Calculated properties

Within r2SCAN+rVV10, a C atom (in C2HF3O2; bonded to 2 O and C, and to N of the surface) of reacted CF3COOH (inserted into a surface Si-N bond) on amorphous Si2N2O with 1.7 NH2, 3.4 OH and 3.4 NH per nm² (coverage 0.85 per nm²) (remark: one small patch, and a learned potential made the glass; the surface is metastable, as it has a lower form; other products may be lower) is found to have a d$_{min}$(C–O) of 1.40 Å, a d$_{max}$(C–O) of 1.42 Å, a d_C-C of 1.58 Å, a bond length between adsorbate C and surface N of 1.41 Å and a vertical position with respect to the top non-H surface atom prior to adsorption of -0.2 Å. A C atom (in C2H3O2; bonded to 2 O and C) of reacted acetic acid (split into C2H3O2 (on Zn) and H (on F)) on fluorinated wurtzite ZnO(0001), with 5.6 bridging F per nm² (coverage 0.92 × 10¹⁴ cm⁻²) was studied in r2SCAN+rVV10 (remark: the slab has an unscreened polarization field; other products may be lower), where its d$_{min}$(C–O) equals 1.26 Å, its d$_{max}$(C–O) equals 1.29 Å, its d_C-C equals 1.49 Å and its vertical position with respect to the top non-H surface atom prior to adsorption equals 1.1 Å.